At the hybrid DFT (HSE06) level, ZnTaNi2 [P4/mmm] shows an elastic constant C13 of 148.8 GPa, an elastic constant C33 of 229.0 GPa, an elastic constant C44 of 117.9 GPa, a Poisson's ratio (Hill average) of 0.325, a longitudinal speed of sound in a polycrystal of 4.854 km/s and a transverse speed of sound in a polycrystal of 2.474 km/s.
According to DFT (PBEsol), stannite Cu2CdSiTe4 has an elastic constant C13 of 46.22 GPa, an elastic constant C33 of 72.58 GPa, an elastic constant C44 of 31.20 GPa, a Poisson's ratio (Hill average) of 0.320, a longitudinal speed of sound in a polycrystal of 3.828 km/s and a transverse speed of sound in a polycrystal of 1.972 km/s.
According to DFT (PBEsol), MgZn3Te4 [P-4m2] has an elastic constant C13 of 37.86 GPa, an elastic constant C33 of 65.27 GPa, an elastic constant C44 of 24.56 GPa, a Poisson's ratio (Hill average) of 0.317, a longitudinal speed of sound in a polycrystal of 3.735 km/s and a transverse speed of sound in a polycrystal of 1.935 km/s.
According to hybrid DFT (HSE06), NaMnAs [P4/nmm] (P = 4.5 GPa) (remark: doubtful: it relaxed to a cell whose proportions differ from the given one's by over 8%) has an elastic constant C13 of 36.18 GPa, an elastic constant C33 of 98.55 GPa, an elastic constant C44 of 19.20 GPa, a largest spin moment on one atom of 4.503 μB, a Poisson's ratio (Hill average) of 0.294 and a longitudinal speed of sound in a polycrystal of 4.564 km/s. In the lab, NaMnAs (PbFCl type, P4/nmm) at ambient pressure shows an ordered moment of 4.01 μB (for Mn, extrapolated to 0 K).